Computed values

gaseous CrOF3, name: trifluorooxochromium
functional: binary-encounter-Bethe (BEB) theory on G0W0 levels//ωB97X-D3(BJ)
remark: not checked against measurements
electron-impact total ionization cross section (TICS) at 200 eV: 7.46 Å²
electron-impact total ionization cross section (TICS) at 500 eV: 5.03 Å²
electron-impact total ionization cross section (TICS) at 1000 eV: 3.23 Å²

gaseous HfF4(NCMe), name: (acetonitrile)tetrafluorohafnium
functional: binary-encounter-Bethe (BEB) theory on G0W0 levels//ωB97X-D3(BJ)
remark: not checked against measurements
electron-impact total ionization cross section (TICS) at 200 eV: 12.7 Å²
electron-impact total ionization cross section (TICS) at 500 eV: 8.15 Å²
electron-impact total ionization cross section (TICS) at 1000 eV: 5.13 Å²

gaseous GaMeF2, name: difluoro(methyl)gallium
functional: binary-encounter-Bethe (BEB) theory on G0W0 levels//ωB97X-D3(BJ)
remark: not checked against measurements
electron-impact total ionization cross section (TICS) at 200 eV: 7.21 Å²
electron-impact total ionization cross section (TICS) at 500 eV: 4.78 Å²
electron-impact total ionization cross section (TICS) at 1000 eV: 3.08 Å²

gaseous SF3Cl, name: chlorotrifluorosulfur
functional: binary-encounter-Bethe (BEB) theory on G0W0 levels//ωB97X-D3(BJ)
remark: not checked against measurements
electron-impact total ionization cross section (TICS) at 200 eV: 8.16 Å²
electron-impact total ionization cross section (TICS) at 500 eV: 5.18 Å²
electron-impact total ionization cross section (TICS) at 1000 eV: 3.24 Å²

gaseous AlF3(CO), name: carbonyltrifluoroaluminium
functional: binary-encounter-Bethe (BEB) theory on G0W0 levels//ωB97X-D3(BJ)
remark: not checked against measurements
electron-impact total ionization cross section (TICS) at 200 eV: 7.46 Å²
electron-impact total ionization cross section (TICS) at 500 eV: 4.87 Å²
electron-impact total ionization cross section (TICS) at 1000 eV: 3.09 Å²

gaseous B2H6, name: diborane
functional: binary-encounter-Bethe (BEB) theory on G0W0 levels//ωB97X-D3(BJ)
remark: not checked against measurements
electron-impact total ionization cross section (TICS) at 200 eV: 4.49 Å²
electron-impact total ionization cross section (TICS) at 500 eV: 2.55 Å²
electron-impact total ionization cross section (TICS) at 1000 eV: 1.53 Å²

gaseous GeF(OH)3, name: fluorotrihydroxygermane
functional: binary-encounter-Bethe (BEB) theory on G0W0 levels//ωB97X-D3(BJ)
remark: not checked against measurements
electron-impact total ionization cross section (TICS) at 200 eV: 8.31 Å²
electron-impact total ionization cross section (TICS) at 500 eV: 5.24 Å²
electron-impact total ionization cross section (TICS) at 1000 eV: 3.27 Å²

gaseous MoO2Cl2, name: dichlorodioxomolybdenum
functional: binary-encounter-Bethe (BEB) theory on G0W0 levels//ωB97X-D3(BJ)
remark: not checked against measurements
electron-impact total ionization cross section (TICS) at 200 eV: 10.8 Å²
electron-impact total ionization cross section (TICS) at 500 eV: 6.50 Å²
electron-impact total ionization cross section (TICS) at 1000 eV: 3.98 Å²

gaseous Si(CF3)Cl3, name: trichloro(trifluoromethyl)silane
functional: binary-encounter-Bethe (BEB) theory on G0W0 levels//ωB97X-D3(BJ)
remark: not checked against measurements
electron-impact total ionization cross section (TICS) at 200 eV: 13.5 Å²
electron-impact total ionization cross section (TICS) at 500 eV: 8.23 Å²
electron-impact total ionization cross section (TICS) at 1000 eV: 5.07 Å²